DFT results

monoclinic Al₄SiO₈ [C2/m]
functional: DFT-r2SCAN
modulus of elasticity in shear: 119 GPa
modulus of elasticity in tension: 300 GPa

CrNb4V2SiO20 [P2]
functional: DFT-r2SCAN
calculated minimum direct band gap: 1.92 eV
calculated band gap with SOC: 1.64 eV

NiSeO4 [Cmcm]
functional: r2SCAN+U
formation energy: -0.99 eV atom⁻¹

hexagonal AuTi₂N [P6₃/mmc]
functional: DFT-r2SCAN
average volume per atom: 13.3 A^3/atom

Fe5As2Te2 [C2/m]
functional: DFT-r2SCAN
average surface energy of the equilibrium crystal shape: 0.44 J/m²
Wulff area fraction of the main facet family: 49 %
flatness of the Wulff construction: 1.49
Wulff shape elongation: 1.91
Wulff crystal sphericity: 0.79
E_form (5 nm NP): 0.028 eV atom⁻¹

trigonal In₉Cd₅Ni₂₁Sb₇ [P3]
functional: DFT-r2SCAN
net spin moment: 0.00 Bohr magnetons per atom

trigonal Zr₂PO₂(01-13) slab [P-3m1]
functional: DFT-r2SCAN
WF: 3.12 eV

Y7Al16NbN24 [Pm]
functional: r2SCANh
calculated band gap with SOC: 1.33 eV
density: 4.19 g/cc
energy above the convex hull of competing phases: 140 meV/atom

monoclinic TiO₂ [C2/m]
functional: r2SCAN+U
density: 3.76 g/cc
energy above the convex hull of competing phases: 21 meV/atom
experimental value: TiO2 (rutile, P42/mnm): density 4.25 g/cm³ (from X-ray cell)

Co5Al4P2 [P-3m1]
functional: DFT-r2SCAN
density: 5.94 g/cc
energy above the convex hull of competing phases: 135 meV/atom
cohesive energy Ec: 4.49 eV atom⁻¹
density of states at the Fermi level: 0.28 per eV per atom

hexagonal Ho₂Se₃O₉ [P6₃/m]
functional: G₀W₀@r2SCAN
remark: 4f levels left out
calculated Eg (G0W0): 7.64 eV

triclinic Zr₆SiBr₈Cl₄(100) slab [P-1]
functional: DFT-r2SCAN
adsorption energy of intact H₂ (r²SCAN): -0.23 eV